Ni5Cu (Cmmm, no. 65) by DFT-r2SCAN => CIE L* 86, CIE 1976 a* coordinate 0.00, b* (CIELAB color) 2, C* 2
La2CuSn3 (Fmmm, no. 69) by DFT-r2SCAN => CIE L* 75, CIE 1976 a* coordinate 1, b* (CIELAB color) 1, C* 2
La3Rh2Ga9 (Immm, no. 71) by DFT-r2SCAN => nearest-neighbour Ga–Ga distance 2.58 angstrom, Rh–Ga nearest-neighbor distance 2.61 angstrom, La–Rh nearest-neighbor distance 3.11 angstrom, La–Ga nearest-neighbor distance 3.16 angstrom
Sr2MnMoO6 (I4/m, no. 87) by r²SCAN+U => mean Mn spin moment together with the spin it induces in its surroundings 4 μB, mean Mo spin moment together with the spin it induces in its surroundings 1 μB
Ca3Mn(SO4)2(OH)6·3H2O (P6_3/mmc, no. 194) by r²SCAN+U => 2p orbital population per O atom (occupied states) 5.0, normalized first moment of the occupied O 2p projected density of states about the VBM -2.75 eV
In12GaSn3 (P4/mmm, no. 123) by DFT-r2SCAN => avg. Bader charge (In) 0.05 e, avg. Bader charge (Ga) -0.15 e, avg. Bader charge (Sn) -0.16 e
Ba6GaI5 (C2/m) by r²SCAN+rVV10 => resistivity × MFP, worst axis 47.3 ×10⁻¹⁶ Ω m²
geigerite Mn5(HAsO4)2(AsO4)2·10H2O by r²SCAN+U shifted to the HSE06 gap => direct optical absorption onset E_onset at 1 μm⁻¹ 4.66 eV, calculated E_onset − Eg 0.90 eV, direct optical absorption onset E_onset at 10 μm⁻¹ 5.53 eV, absorption coefficient at 589 nm from direct transitions 0.00 per μm, η_max of an ideal 0.5 μm thick solar cell (direct transitions only) 0.0 %
perovskite-type ScRh3B by DFT-r2SCAN => modulus of elasticity in shear 104 GPa, E 268 GPa, Poisson ratio 0.29, ρ 8.84 g/cc, K 214 GPa, universal anisotropy index A^U 0.54
Rb2PbHgF6 (Fm-3m, no. 225) by r²SCAN shifted to the HSE06 gap => direct optical absorption onset E_onset at 10 μm⁻¹ 4.17 eV, absorption coefficient at 589 nm from direct transitions 0.00 per μm, η_max of an ideal 0.5 μm thick solar cell (direct transitions only) 0.0 %
CuAl3As2Se2 (P-4m2, no. 115) by DFT-r2SCAN => C11 135 GPa, C12 31.5 GPa, C13 56.6 GPa, C33 104 GPa, C44 47.0 GPa, C66 24.2 GPa
BaHf(BO3)2 (R-3c, no. 167) by DFT-r2SCAN => 2p orbital population per O atom (occupied states) 5.0, normalized first moment of the occupied O 2p projected density of states about the VBM -2.71 eV